DFT results

Crystal & System & Functional & Remark & Result \\
\hline
Si substituting for Mo at the asymmetric 60° grain boundary (-9 3 4)/(-5 -1 20) in C11b MoSi2 & antisites at 6.63 at./nm² in the lowest-energy distribution found & r2SCAN meta-GGA & not checked against measurements; a lower structure may exist & mean segregation energy E_seg per antisite atom referenced to a substitutional site in bulk MoSi2 (negative = favorable) -3.34 eV \\
Mo occupying Si sites at the coincidence-lattice interface of tetragonal MoSi2(110) against N-terminated TiN(111) & substituting for Si 0.2 Å from the interface plane, towards the TiN, one antisite atom per 0.71 nm², matched at 4:9 surface cells, rotated by 0.1°, TiN strained by 0.9% and 0.6% & r2SCAN meta-GGA & not checked against measurements; an idealized interface, with no sites tried inside the TiN; the antisite atom relaxes over 1 Å off that site & impurity segregation energy with respect to a substitutional lattice site in bulk MoSi2 (negative if bound) -3.19 eV \\